First-principles data

Task: estimate the r2SCAN result for wurtzite InP (P63mc).
Answer: relative energy of the rock-salt structure 272 meV/atom

Task: estimate the r2SCAN+rVV10 result for zincblende GaBi.
Answer: relative energy of the rock-salt structure 130 meV/atom